{"compound": "H6LaNd", "space_group": "R-3m, rhombohedral", "method": "PET-OMat-S (machine-learned potential)", "formation energy from the elements [eV atom⁻¹]": -0.58}
{"compound": "BaO6Ru2Sr", "space_group": "P4/mmm, tetragonal", "system": "under biaxial strain of -3% in the (001) plane", "method": "SevenNet-l3i5 (machine-learned potential)", "volume per atom [Å³ per atom]": 12.6}
{"compound": "Co2Fe5Ni3", "space_group": "P2/m, monoclinic", "system": "[010] axis strained by +2%, remaining dimensions unchanged", "method": "MEAM (force field)", "total energy per atom referenced to zero strain [meV per atom]": 4.244, "uniaxial tensile stress (negative in compression) [GPa]": 5.724}
{"compound": "Co4Hf3Ni2Si6", "space_group": "F222, orthorhombic", "system": "under biaxial strain of +1% in the (001) plane", "method": "GGA-PBEsol", "lattice parameter a [angstrom]": 5.283, "cell length b [angstrom]": 9.715, "cell length c [angstrom]": 15.56, "density ρ [g/cm³]": 8.791, "mean nearest-neighbour distance [angstrom]": 2.358, "shortest center-to-vertex distance in the Si coordination polyhedron [angstrom]": 2.232}
{"compound": "NbO8Ti2W", "space_group": "Cm, monoclinic", "system": "under biaxial strain of +1% in the (001) plane", "method": "CHGNet 0.3.0 (machine-learned potential)", "volume per atom [Å³ per atom]": 13.6}
{"compound": "BaO3Ti", "space_group": "Pm-3m, cubic", "system": "keeping the PbTiO3 lattice", "method": "mBJ", "remark": "doubtful", "direction-averaged hole mass mh (harmonic mean) [mₑ]": 1.311}
{"compound": "Sr3PbF8", "space_group": "Cmmm", "method": "PET-MAD-S 1.6 (machine-learned potential)", "B0 [GPa]": 74}
{"compound": "AsBiNb2S4", "space_group": "P-3m1, trigonal", "method": "GGA-PBE", "formation energy from the elements [eV atom⁻¹]": -0.76}
{"compound": "Si2TaTi", "space_group": "Cmmm, orthorhombic", "method": "GGA-PBEsol", "density of states N(E) averaged over approximately EF ± 0.2 eV [states/eV per atom]": 0.547}
{"compound": "NbO6RuSr2", "space_group": "P4/mmm, tetragonal", "system": "under biaxial strain of +1.6% in the (110) plane", "method": "GGA-PBE", "volume per atom [Å³ per atom]": 13.2}
{"compound": "Co3NiSi8", "space_group": "Cmmm, orthorhombic", "method": "revPBE", "density of states N(E) averaged over approximately EF ± 0.4 eV [states/eV per atom]": 0.268}
{"compound": "AlBN2", "space_group": "P3m1", "method": "GGA-PBEsol", "calculated E_gap [eV]": 1.91}